DFT results

C10H12AgAsF6N4 [No. 15]
functional: r2SCAN+rVV10
2p-projected electron count per F site in the occupied bands: 5.4
centre of gravity of the occupied F 2p states with respect to the top of the valence band: -5.43 eV

SrGe3 [I4/mmm]
functional: r2SCAN
4s-projected electron count per Ge site in the occupied bands: 1.6
occupied Ge 4s band centre relative to EF: -7.99 eV
4p-projected electron count per Ge site in the occupied bands: 2.8
occupied Ge 4p band centre relative to EF: -3.01 eV

platinum silicide [No. 166]
functional: r2SCAN
5d-projected electron count per Pt site in the occupied bands: 8.9
occupied Pt 5d band centre relative to EF: -4.56 eV
3p-projected electron count per Si site in the occupied bands: 2.6
occupied Si 3p band centre relative to EF: -4.82 eV

CuHBS3O12 [No. 2]
functional: r2SCAN+U
3d-projected electron count per Cu site in the occupied bands: 9.1
centre of gravity of the occupied Cu 3d states with respect to the top of the valence band: -3.11 eV
1s-projected electron count per H site in the occupied bands: 0.4
centre of gravity of the occupied H 1s states with respect to the top of the valence band: -8.62 eV
2p-projected electron count per B site in the occupied bands: 1.1
centre of gravity of the occupied B 2p states with respect to the top of the valence band: -7.92 eV

Rh6Ni2Nb [No. 12]
functional: r2SCAN
4d-projected electron count per Nb site in the occupied bands: 4.1
occupied Nb 4d band centre relative to EF: -3.16 eV
3d-projected electron count per Ni site in the occupied bands: 8.7
occupied Ni 3d band centre relative to EF: -1.90 eV
4d-projected electron count per Rh site in the occupied bands: 8.2
occupied Rh 4d band centre relative to EF: -2.97 eV

disodium phosphite [No. 14]
functional: r2SCAN
1s-projected electron count per H site in the occupied bands: 1.1
centre of gravity of the occupied H 1s states with respect to the top of the valence band: -3.71 eV
3p-projected electron count per P site in the occupied bands: 1.5
centre of gravity of the occupied P 3p states with respect to the top of the valence band: -4.80 eV
2p-projected electron count per O site in the occupied bands: 5.1
centre of gravity of the occupied O 2p states with respect to the top of the valence band: -2.10 eV

MgAu5As [P4/mmm]
functional: r2SCAN
5d-projected electron count per Au site in the occupied bands: 9.7
occupied Au 5d band centre relative to EF: -4.69 eV
4s-projected electron count per As site in the occupied bands: 1.9
occupied As 4s band centre relative to EF: -11.15 eV
4p-projected electron count per As site in the occupied bands: 3.8
occupied As 4p band centre relative to EF: -4.09 eV

CH6N8O5 [No. 11]
functional: r2SCAN+rVV10
2p-projected electron count per C site in the occupied bands: 1.7
centre of gravity of the occupied C 2p states with respect to the top of the valence band: -5.88 eV
1s-projected electron count per H site in the occupied bands: 0.4
centre of gravity of the occupied H 1s states with respect to the top of the valence band: -6.79 eV
2p-projected electron count per O site in the occupied bands: 4.5
centre of gravity of the occupied O 2p states with respect to the top of the valence band: -2.69 eV

AlZnCu4TiSc [No. 123]
functional: r2SCAN
3d-projected electron count per Zn site in the occupied bands: 10
occupied Zn 3d band centre relative to EF: -7.31 eV
3p-projected electron count per Al site in the occupied bands: 2.9
occupied Al 3p band centre relative to EF: -3.00 eV

ZnFeV [No. 156]
functional: r2SCAN
3d-projected electron count per V site in the occupied bands: 4.1
occupied V 3d band centre relative to EF: -1.73 eV
3d-projected electron count per Fe site in the occupied bands: 6.8
occupied Fe 3d band centre relative to EF: -2.52 eV
3d-projected electron count per Zn site in the occupied bands: 9.9
occupied Zn 3d band centre relative to EF: -7.45 eV

Au6Pd2Cr [No. 12]
functional: r2SCAN
3d-projected electron count per Cr site in the occupied bands: 4.9
occupied Cr 3d band centre relative to EF: -1.44 eV
4d-projected electron count per Pd site in the occupied bands: 9.5
occupied Pd 4d band centre relative to EF: -2.32 eV
5d-projected electron count per Au site in the occupied bands: 9.7
occupied Au 5d band centre relative to EF: -4.32 eV

C30H26MnN4O4S2 [No. 2]
functional: r2SCAN+rVV10
2p-projected electron count per C site in the occupied bands: 2.6
centre of gravity of the occupied C 2p states with respect to the top of the valence band: -6.06 eV
2p-projected electron count per O site in the occupied bands: 4.4
centre of gravity of the occupied O 2p states with respect to the top of the valence band: -5.67 eV
3p-projected electron count per S site in the occupied bands: 4.3
centre of gravity of the occupied S 3p states with respect to the top of the valence band: -2.84 eV